DFT results

| Formula | System | Functional | Remark | O-N bond length [Å] | Highest harmonic wavenumber of the defect's atoms, with the host held [cm-1] | Bader charge of that O [e] | Bader charge of that N [e] |
|---|---|---|---|---|---|---|---|
| one N atom replacing one O atom in amorphous In-Ga-Zn oxide (In:Ga:Zn atomic ratio 1:2:1) | charge +1, as N bonded to an O, with O bonded to In at 2.08 Å, Ga at 2.34 Å, and N bonded to Ga at 1.93 Å, Zn at 1.98 Å, Zn at 1.99 Å | r2SCAN meta-GGA | a learned potential made the glass | 1.513 | 812 | -0.88 | -0.90 |